Simulation summary

am-InGaZnO<sub>4</sub>, O atom (bonded to 1 In and 3 Ga; 3.14 Å from the defect) at an O vacancy holding one H (charge -1; as H on metal; the missing O was bonded to 2 In, 1 Ga and 1 Zn; nearest metals In at 1.8 Å, Zn at 1.9 Å, Ga at 2.3 Å, In at 2.6 Å and Zn at 3.0 Å) / HSE06 on r2SCAN geometries (remark: such values missed their lab check; a learned potential made the glass; it may ionize in a larger cell; metals trap two of the electrons, and in HSE06 such forms are almost never as stable as charge +1) / NQCC C_Q for ¹⁷O -3.05 MHz